We ran r²SCAN on Si on C's site next to interstitial H in 4H-SiC in P63mc (on the hexagonal site of C, net spin 1 μB at charge 0 and 0 μB at charge -1, in a metastable form at charge -1) (remark: one charge is never the lowest (negative U); this method missed its lab check) and found that its charge-state transition level (0/1-) referenced to the VBM is 1.43 eV and its charge-state transition level (0/1-) under the CBM is 1.18 eV.
When substitutional Ag on the Ga site (Ag(Ga)) in CuAu-type In₀.₅Ga₀.₅As (total spin moment of 1 μB in the -1 charge state and 0 μB in the -2 charge state) is calculated with HSE06, the charge-state transition level (1-/2-) referenced to the VBM is 0.48 eV and the charge-state transition level (1-/2-) under the CBM is 0.14 eV.